Computed values

- amorphous ternary oxide containing indium and zinc in a mole ratio of 2 to 1, O atom (neighbours In at 2.10 Å (which has 5 O), In at 2.14 Å (5 O), In at 2.19 Å (5 O), In at 2.21 Å (6 O); 3.18 Å from the defect) at an O vacancy holding one H (charge +1; as H on metal; the missing O was bonded to 2 In and 2 Zn; nearest metals Zn at 1.8 Å, Zn at 2.0 Å, In at 2.1 Å, In at 3.0 Å and In at 3.7 Å): LAK on r2SCAN geometries (remark: such values missed their lab check; a learned potential made the glass; includes a lasting rearrangement of the glass) ¹⁷O QCC (C_Q) 3.00 MHz, electric-field-gradient (EFG) asymmetry η 0.54
- amorphous In-Ga oxide (In:Ga = 1:5), O atom (bonded to 3 Ga; 2.97 Å from the defect) at interstitial H (charge +1; as a hydroxyl; nearest metals Ga at 2.3 Å, Ga at 2.5 Å, Ga at 2.6 Å, Ga at 2.7 Å and Ga at 2.9 Å): LAK on r2SCAN geometries (remark: such values missed their lab check; a learned potential made the glass) ¹⁷O QCC (C_Q) 5.59 MHz
- amorphous ternary oxide containing indium and gallium in a mole ratio of 1 to 2, O atom (bonded to 2 In and 1 Ga; 3.79 Å from the defect) at interstitial H (charge -1; as a hydroxyl; nearest metals In at 2.5 Å, In at 2.5 Å, Ga at 2.5 Å, Ga at 2.6 Å and In at 2.6 Å): DFT-r2SCAN (remark: such values missed their lab check; a learned potential made the glass; metals trap two of the electrons, and in HSE06 such forms are almost never as stable as charge +1) ¹⁷O QCC (C_Q) 4.98 MHz, electric-field-gradient (EFG) asymmetry η 0.60
- amorphous InGaZnO_x (In/Ga/Zn molar ratio 2/3/1), O atom (bonded to 1 In and 2 Ga; 3.51 Å from the defect) at an O vacancy (charge 0; the missing O was bonded to 1 In and 2 Ga; nearest metals Ga at 1.7 Å, Ga at 1.8 Å, In at 2.6 Å, In at 3.2 Å and Zn at 3.5 Å): DFT-r2SCAN (remark: such values missed their lab check; a learned potential made the glass) ¹⁷O QCC (C_Q) 4.69 MHz, electric-field-gradient (EFG) asymmetry η 0.80
- amorphous In-Ga-Zn oxide (In:Ga:Zn = 4:1:1), O atom (bonded to 3 In and 1 Ga; to 3 In without the defect; 3.54 Å from the defect) at interstitial H (charge -1; as H on metal; nearest metals In at 1.8 Å, In at 3.1 Å, In at 3.4 Å, In at 3.5 Å and In at 3.5 Å): HSE06 on r2SCAN geometries (remark: such values missed their lab check; a learned potential made the glass; usually not the lowest form at this charge) ¹⁷O QCC (C_Q) 2.90 MHz
- amorphous In-Ga oxide (In:Ga = 2:1), O atom (neighbours Ga at 1.98 Å (which has 4 O), Ga at 2.16 Å (6 O), In at 2.19 Å (6 O), In at 2.24 Å (5 O); 2.29 Å from the defect) at an O vacancy holding one H (charge +1; as H on metal; the missing O was bonded to 1 In and 2 Ga; nearest metals Ga at 1.8 Å, Ga at 2.0 Å, In at 2.6 Å, In at 3.3 Å and In at 3.3 Å): HSE06 on r2SCAN geometries (remark: such values missed their lab check; a learned potential made the glass) ¹⁷O QCC (C_Q) 1.54 MHz, electric-field-gradient (EFG) asymmetry η 0.62
- amorphous InGaZnO_x (In/Ga/Zn molar ratio 3/2/1), O atom (bonded to 3 In; 3.25 Å from the defect) at an O vacancy holding two H (charge 0; as two H on metals; the missing O was bonded to 3 In and 1 Ga; nearest metals In at 2.1 Å, Ga at 2.2 Å, In at 2.4 Å, In at 2.4 Å and Ga at 3.7 Å): DFT-r2SCAN (remark: such values missed their lab check; a learned potential made the glass) ¹⁷O QCC (C_Q) 4.71 MHz, electric-field-gradient (EFG) asymmetry η 0.47
- amorphous ternary oxide containing gallium and zinc in a mole ratio of 2 to 1, O atom (bonded to 2 Ga and 1 Zn; 3.09 Å from the defect) at an O vacancy (charge 0; the missing O was bonded to 3 Ga; nearest metals Ga at 1.4 Å, Ga at 1.9 Å, Ga at 2.7 Å, Zn at 3.2 Å and Ga at 3.5 Å): LAK on r2SCAN geometries (remark: such values missed their lab check; a learned potential made the glass) ¹⁷O QCC (C_Q) 4.72 MHz